Simulation summary

Within HSE06, H interstitial near the amorphous Al2O3/amorphous In3GaZn2O8 interface (d = 0.2 Å from interface 2 into a-Al2O3, bonding: 1 O (q = +1), 1 Ga (q = -1)) (remark: one site in one model; a metastable level; the H stays a proton, with its electrons on the stack's own atoms; this method missed its lab check) is found to have a transition level above valence band of amorphous In3GaZn2O8 (0/-1) of 2.26 eV, a transition level below conduction band of amorphous In3GaZn2O8 (0/-1) of 0.00 eV, a transition level above valence band of amorphous Al2O3 (0/-1) of 2.76 eV and a transition level below conduction band of amorphous Al2O3 (0/-1) of 2.67 eV.
interstitial H near the interface of amorphous HfO2 on amorphous In3GaZn2O8 (6.2 Å into the amorphous HfO2 from interface 2, bonded to 1 O at charge +1, bonded to 3 Hf at charge -1) was studied in TASK (remark: one site in one model; one charge is only metastable; the same calculation in HSE06 missed its lab check), where its transition level above valence band of amorphous In3GaZn2O8 (+1/-1) equals 3.13 eV.